Computed values

According to DFT-PBEsol, tetragonal Co4NiAl5 in P4/mmm has a density of states within about 0.2 eV of the Fermi level of 0.510 states/eV per atom, a shear modulus (Hill average) of 97.97 GPa, a Young's modulus (Hill average) of 250.6 GPa, an elastic constant C11 of 297.1 GPa, an elastic constant C12 of 115.2 GPa and an elastic constant C13 of 162.7 GPa.
At the hybrid DFT (HSE06) level, rhombohedral Bi2Se3 (bismuth triselenide) in R-3m (external pressure of 2 GPa) shows a density of states within about 0.2 eV of the Fermi level of 0.129 states/eV per atom.
At the DFT (r2SCAN) level, monoclinic ordered Cd0.2Hg0.8Se0.4Te0.6 in C2/m (external pressure of 1.5 GPa) shows a density of states within about 0.2 eV of the Fermi level of 0.427 states/eV per atom.
According to hybrid DFT (HSE06), trigonal NiAgPd2Sn2 in P3m1 has a density of states within about 0.2 eV of the Fermi level of 0.244 states/eV per atom.
At the DFT-PBEsol level, Nb2Mo5 in C2/m (-1.5% biaxial strain in the (001) plane) shows a density of states within about 0.2 eV of the Fermi level of 0.521 states/eV per atom, an energy relative to the unstrained cell of 10.43 meV/atom and a mean in-plane stress, positive in tension of -7.044 GPa.
At the DFT (r2SCAN) level, monoclinic Pt4Zr4CN in C2/m (at the lattice parameters of Hf4Zr4CN) shows a density of states within about 0.2 eV of the Fermi level of 0.808 states/eV per atom.
According to DFT (r2SCAN), V4TaC5 in I4/m has a density of states within about 0.2 eV of the Fermi level of 0.537 states/eV per atom.
At the DFT (r2SCAN) level, LaAg3Al2 in P6/mmm shows a density of states within about 0.2 eV of the Fermi level of 0.488 states/eV per atom.
According to DFT (LDA), monoclinic Sb2STe2 in C2/m has a density of states within about 0.2 eV of the Fermi level of 0.357 states/eV per atom.
At the WC level, monoclinic LaYFe2CSi2 in Cm (under uniaxial strain of +2.4% in the [010] direction) shows a density of states within about 0.2 eV of the Fermi level of 0.482 states/eV per atom.
At the DFT (r2SCAN) level, rhombohedral ZnP2 (zinc diphosphide) in R3m (biaxially strained by -0.5% in the (11-20) plane) shows a density of states within about 0.2 eV of the Fermi level of 0.304 states/eV per atom, a mean Fermi velocity of 9.753 10⁵ m/s, an energy relative to the unstrained cell of 0.420 meV/atom and a mean in-plane stress, positive in tension of -0.821 GPa.
At the OFR2 level, V3Fe in Pm-3n (remark: doubtful) shows a density of states within about 0.2 eV of the Fermi level of 0.757 states/eV per atom.
According to DFT-PBEsol, V4TiC5 in R-3m (+2% biaxial strain in the (0001) plane) has a density of states within about 0.2 eV of the Fermi level of 0.417 states/eV per atom, an energy relative to the unstrained cell of 14.22 meV/atom and a mean in-plane stress, positive in tension of 12.26 GPa.
At the optB86b-vdW+U level, tetragonal La2Pt5Si2 in P4/mmm shows a density of states within about 0.2 eV of the Fermi level of 0.428 states/eV per atom.
According to DFT (r2SCAN), monoclinic TaWV2C4 in C2/m (at the lattice parameters of ZrWV2C4) (remark: doubtful: the average over energy may be far from the value at the Fermi level itself, and can even change the other way) has a density of states within about 0.2 eV of the Fermi level of 0.443 states/eV per atom.
At the DFT (r2SCAN) level, cubic TaCo2 in Fd-3m (AFM, alternating (001) planes) shows a density of states within about 0.2 eV of the Fermi level of 1.185 states/eV per atom and a largest spin moment on one atom of 1.235 μB.